Simulation summary

r2SCAN on HSE06 geometries predicts that a Ta–H defect pair (Ta$_{\mathrm{Hf}}$–H$_{\mathrm{i}}$) in baddeleyite-type HfO$_{2}$ (charge +1, spin 1/2, about C1 symmetry, nucleus: Hf with 7 O at 2.04 to 2.24 Å, 3.53 Å from the atom with the most spin) (remark: this charge is never the stable one) has a N↑ − N↓ in the atom's Voronoi cell of 0.006 electrons.

PBEsol on HSE06 geometries predicts that a W-for-Hf substitution (W$_{\mathrm{Hf}}$) in ZrHfO$_{4}$ (space group Pc) (polar orthorhombic phase, Hf and Zr in alternate (001) planes, charge +1, spin 1/2, about C1 symmetry, nucleus: Zr with 7 O at 2.02 to 2.27 Å, 3.42 Å from the atom with the most spin) has a N↑ − N↓ in the atom's Voronoi cell of 0.014 electrons.

r2SCAN on HSE06 geometries predicts that a Be-for-Si substitution neighboring a vanadium-for-Si substitution in 4H-SiC (4H polytype, charge 0, spin 1/2, on the hexagonal site of Si and the quasi-cubic site of Si, about C1 symmetry, nucleus: C with 4 Si at 1.89 to 1.90 Å, 2.97 Å from the atom with the most spin) has a N↑ − N↓ in the atom's Voronoi cell of 0.066 electrons.

PBEsol on HSE06 geometries predicts that an In–Se defect pair (In$_{\mathrm{Si}}$–Se$_{\mathrm{Si}}$) in c-Si (charge 0, spin 1/2, about C3v symmetry, nucleus: Si with 4 Si at 2.35 to 2.36 Å, 5.82 Å from the atom with the most spin, mean of 6 alike) (remark: probably depends on the cell's size) has a N↑ − N↓ in the atom's Voronoi cell of 0.008 electrons.